Computed values

1. the gas-phase reaction Hf(OMe)4(NH2Me) → Hf(OMe)4 + MeNH2: a collision-limit estimate on CCSD(T)//PBE0-D3(BJ) (remark: not checked against measurements) log10 of an upper bound on the high-pressure rate constant in s⁻¹ (200 °C) 9.6, log10 of an upper bound on the high-pressure rate constant in s⁻¹ (300 °C) 10.9, log10 of an upper bound on the high-pressure rate constant in s⁻¹ (400 °C) 11.8
2. tBuOH adsorbed on α-cristobalite SiO2(101) with 2.4 OSiMe3 and 2.4 OH per nm², adsorbed without dissociation, 0.61/nm²: r2SCAN+rVV10 (remark: distant slab atoms move, so it may depend on the cell's size; one of several forms of this termination) shortest hydrogen bond (O-H···O, from the surface's H to the acceptor) 1.82 Å, largest change in C-O bond length on adsorption 0.013 Å
3. the aqueous cleavage of the Si-Ge bond of Si(GeH3)(OH)2-GeH3 (a cluster model of SiGe) by water (helped by ethylenediamine), 3 further explicit waters, etchant at 1 mol/L, associative path: r2SCAN-D4/SMD//B3LYP-D4 (remark: this method missed its lab check; in ωB97M-V/SMD it lies below a neighboring minimum, so is no barrier from that side) Gibbs energy of the second transition state relative to the separated reactants (Si-Ge breaks and H transfer, 25 °C) 21.4 kJ/mol
4. bond-breaking step that turns adsorbed CH3C(CH)OH into adsorbed CH3C(CH)O plus hydrogen adatom on Al/Co-terminated CoAl(110): rev-vdW-DF2 O-H distance in the transition state (breaking bond) 1.28 Å, magnitude of the transition state's imaginary frequency (rigid slab) 1334 cm-1, net Bader charge on the adsorbate in the transition state -1.20 e, zero-point correction to the forward barrier -0.18 eV
5. Pca2_1 HfO2 (001) slab in vacuum (6 cation layers), bulk P ∥ c, 1×2 cell, 2 × [OH⁻(ads) on the +P face, H⁺(ads) on the −P face] + 2 La_Hf + 1 V_O per 52 Å² cell, central layers doped: LDA on r2SCAN+rVV10 geometries (remark: not checked against measurements; the doped film is only metastable) solution energy (taking up hexagonal La2O3 and giving off monoclinic HfO2) 0.02 eV per La
6. symmetrical tilt grain boundary (10-11)[1-210] in hcp zirconium: r2SCAN meta-GGA (remark: not checked against measurements; r2SCAN puts another bulk phase lower) work of separation to the crystal's plain, relaxed faces 3.30 J/m²
7. Al2Y [Fd-3m], Al-Y divacancy: r2SCAN meta-GGA (remark: not checked against measurements) migration volume 3.2 Å³, Vineyard attempt frequency 7.9 THz, magnitude of the saddle's imaginary frequency 4.1 THz
8. the gas-phase reaction SeBr2 + H2O → SeBr(OH) + HBr: ωB97M(2)//PBE0-D3(BJ) (remark: not checked against measurements) reaction enthalpy at 298 K 59.2 kJ/mol
9. SiC [P63mc], recoiling Si atom, 4H polytype, on one of the polytype's inequivalent sites, bonded to 4 C, 192-atom cell at 0 K, kicked about 3° off [10-10], 17° from pointing at a bonded neighbour, on a line that passes 0.5 Å from the C atom 1.8 Å ahead: r2SCAN molecular dynamics (remark: not checked against measurements) energy stored in the relaxed damage (after a recoil of 24.8 eV) 6.43 eV, energy stored in the relaxed damage (after a recoil of 27.1 eV) 11.78 eV, energy stored in the relaxed damage (after a recoil of 29.7 eV) 11.82 eV
10. Ni monomer on Ti(0001): r2SCAN+rVV10 (remark: this method missed its lab check on metal adatoms) adsorption energy from the free atom (negative if bound) -4.484 eV
11. reaction CH2C* → CH2* + C* on N-terminated ε-TaN(10-11): optB88-vdW//rev-vdW-DF2 (remark: the same calculation in rev-vdW-DF2 missed its lab check) activation barrier from the adsorbed reactant 1.96 eV
12. gaseous Sb(OMe)2, name: dimethoxoantimony: PBE0-D3(BJ)//ωB97X-D3(BJ) (remark: not checked against measurements) vertical ionization energy 7.63 eV, adiabatic ionization energy 7.01 eV, vertical electron affinity 0.88 eV, adiabatic electron affinity 1.14 eV, anion vertical detachment energy 1.25 eV
13. amorphous oxide with a metal composition of In:Ga:Zn = 3:1:2, O atom (bonded to 1 Ga and 3 Zn; 3.36 Å from the defect) at an O vacancy holding one H (charge +1; as H on metal; the missing O was bonded to 3 In; nearest metals In at 2.1 Å, In at 2.2 Å, In at 2.6 Å, Zn at 3.3 Å and Zn at 3.5 Å): HSE06 on r2SCAN geometries (remark: such values missed their lab check; a learned potential made the glass) quadrupole coupling C_Q of ¹⁷O -3.46 MHz
14. coincidence interface of Cu(111) with Ta-terminated WC-type TaN(0001), commensurate 4:3 interface supercell, rotated 30°, TaN strained -0.6%/-0.6%: r2SCAN+rVV10 (remark: the same calculation in r2SCAN missed its lab check; an idealized interface) work of adhesion 4.48 J/m²
15. gas-phase dissociation MgCl(NMe2) → MgCl + NMe2: ωB97M-V//ωB97X-D3(BJ) (remark: not checked against measurements) bond dissociation energy at 0 K 2.88 eV
16. hcp Ru(0001) / 2.4 O atoms per nm² / CsCl-type NiAl(110) junction, lowest layer listed first, 13 and 7 surface cells matched, strain within 1.1%, close-packed rows parallel: r2SCAN + Landauer transport (remark: this method missed its lab check on sharp joins of pure metals; an idealized interface; a lower structure may exist) specific resistance 1.34 fΩ m², mean electron reflection probability (incident from the lower Ru) 72.1 %, mean electron reflection probability (incident from the upper NiAl) 54.1 %, Landauer conductance per area 0.4718 ×10¹⁵ S/m²
17. wurtzite-structure GaN with 33.3% of its cation sites occupied by Lu, (0001)-oriented film at +3% biaxial strain, single Ga32Lu16N48 special quasirandom structure: HSE06 on r2SCAN+rVV10 geometries (remark: this method missed its lab check) computed band gap (counting any defect levels) 2.75 eV
18. an isolated pair of neutral Xe and Pt atoms, lowest electronic state found, head-on collision, by centre-of-mass energy: scalar-relativistic MP2 (remark: not checked against measurements) distance of closest approach (at 300 eV) 1.032 Å, distance of closest approach (at 1000 eV) 0.774 Å, distance of closest approach (at 3000 eV) 0.569 Å
19. 4H-SiC (P63mc) with a substitutional N concentration of 1.0×10²¹/cm³ (2.08% of Si lattice sites), periodically repeated neutral dopants, h site coordinated by 4 C, r2SCAN lattice constants of the pristine host, site symmetry 3m, no SOC: LAK on r2SCAN geometries (remark: not checked against measurements) computed band gap of the undoped host 3.008 eV
20. the reaction cyclo[CH2CH2CH2CH2CH]* → cyclo[CH2CH2CH2CHCH]* + H* on Si-terminated hexagonal MoSi2(10-11): harmonic transition-state theory on optB88-vdW//rev-vdW-DF2 (remark: the same calculation in rev-vdW-DF2 missed its lab check on barriers) log10 of the forward rate constant in s⁻¹ (200 °C) -1.0, log10 of the forward rate constant in s⁻¹ (300 °C) 1.4, log10 of the forward rate constant in s⁻¹ (400 °C) 3.0, log10 of the backward rate constant in s⁻¹ (300 °C, per site at unit coverages) -0.5
21. zinc blende AlP [F-43m, cubic], Sb dopant on an Al site (Sb_{Al}), charge state q = 0: PBEsol (partly with r2SCAN force constants) + T-matrix (remark: not checked against measurements; from a small supercell, whose images affect the defect strongly; the force constants are rough) resonant phonon-scattering frequency 1.4 THz
22. Sc [P6_3/mmc, hexagonal], four-layer cubic inclusion on (0001), for the two interfaces together: LDA on r2SCAN geometries (remark: not checked against measurements) fault energy 318 mJ/m²
23. amorphous oxide with a metal composition of In:Ga:Zn = 3:1:1, O atom (bonded to 4 In at 2.14 to 2.21 Å), sample 1, generated by quenching, no defect introduced: HSE06 on r2SCAN geometries (remark: such values missed their lab check; a learned potential made the glass) quadrupole coupling C_Q of ¹⁷O 1.15 MHz
24. β-Si3N4(10-10) with surface group densities of 4.5 nm⁻² for NH2 and 4.5 nm⁻² for NH, etch step (*N)3Si(NH2) + H2O(g) → (*N)3Si(OH) + NH3(g) (H2O replacing NH2), supercell cross-section 1.32 nm²: HSE06-D3(BJ)//r2SCAN+rVV10 (remark: not checked against measurements) adsorption energy before reaction (negative if bound) -0.58 eV, reaction energy (from the separated reactants to the separated products) -0.59 eV, reaction energy (from the separated reactants to the separated products, at the best site found) -0.71 eV, reaction energy (from the separated reactants to the adsorbed products, before desorption) -1.01 eV, desorption energy of the gaseous product 0.42 eV
25. Al2O3 (amorphous, 7.2 surface OH per nm²), C atom (bonded to 2 H and 2 C; one of 2 alike) of intact adsorbed BuNH2, adsorbed at a surface density of 0.90 × 10¹⁴ per cm²: r2SCAN ΔSCF on r2SCAN+rVV10 geometries (remark: one small patch, and a learned potential made the glass; the surface is metastable, as it has a lower form) core-level C 1s binding energy (from the vacuum level of the adsorbate-free surface, calibrated to one measured line) 290.37 eV
26. Ge(100)-2×1 saturated with one OH and one H per dimer (OH groups aligned on one side of the row), band of the symmetric N-C stretch of CH3 bonded to N (mixed with the rock of CH3 bonded to N; 3 modes per cell) at the reacting site after the step O-H* + Hf(NMe2)4 → O-Hf(NMe2)3* + HNMe2, supercell cross-section 1.3 nm²: r2SCAN+rVV10 (remark: not checked against measurements; this method's intensities are noisy on Si and Ge, and weak ones by twofold or more; the product may have lower forms) infrared intensity (per cell, field normal to the surface) 26 km/mol
27. bromine adatom layer on the silicon-terminated NbSi2(10-12) surface, cell cross-section 1.53 nm^2: rev-vdW-DF2 (remark: not checked against measurements; the surface itself rearranges; at best metastable in rev-vdW-DF2; may be far too high, as forms that rebuild the surface were set aside) mean formation energy per adsorbate (11.1 per nm², against Br2(g)) -1.25 eV, mean formation energy per adsorbate (11.7 per nm², against Br2(g)) -1.10 eV
28. Si(100)-2×1 saturated with one NH2 and one H per dimer (NH2 groups aligned on one side of the row), band of the rock of NH2 bonded to Si (mixed with the Si-N stretch of NH2 bonded to Si; the lower in wavenumber of 2 such; 3 modes per cell) at the reacting site after the step N-H* + MoO2Cl2 → N-MoO2Cl* + HCl, supercell cross-section 1.2 nm²: rev-vdW-DF2 (remark: not checked against measurements; the product may have lower forms) infrared intensity (per cell, field normal to the surface) 2.9 km/mol
29. Y + Nb system (two neutral atoms in free space), lowest electronic state found, relative to the separated-atom limit: scalar-relativistic PBE0 (remark: not checked against measurements) interaction energy (0.3 Å apart) 9815.3 eV, interaction energy (0.4 Å apart) 4663.4 eV, interaction energy (0.45 Å apart) 3340.6 eV, interaction energy (0.5 Å apart) 2383.0 eV, interaction energy (0.6 Å apart) 1311.3 eV, interaction energy (0.7 Å apart) 786.6 eV
30. intralayer interstitial Ti_i in unsupported monolayer InSe: HSE06 hybrid DFT most stable charge with Fermi level in mid gap 1 e, highest stable charge 2 e, lowest stable charge -1 e
31. Cl occupying the oxygen site in a-InGaZnO4, oxygen position formerly bound to one zinc (1.97 Å) and three indium atoms (2.06, 2.20, 2.21 Å): HSE06 (relaxed in HSE06) (remark: a learned potential made the glass; not checked against measurements; one site in one model) transition level below conduction band (+1/-1) -0.38 eV
32. gaseous NiF2, 10 Pa partial pressure, N2 buffer gas at 100 Pa: unimolecular rate theory on ωB97M-V//PBE0-D3(BJ) (remark: this method missed its lab check on main-group rates; the program warned about an electronic state) log10 of an upper bound on the total one-step unimolecular decomposition rate in s⁻¹ (100 °C) -55.8, log10 of an upper bound on the total one-step unimolecular decomposition rate in s⁻¹ (200 °C) -41.7, log10 of an upper bound on the total one-step unimolecular decomposition rate in s⁻¹ (300 °C) -32.6, log10 of an upper bound on the total one-step unimolecular decomposition rate in s⁻¹ (400 °C) -26.2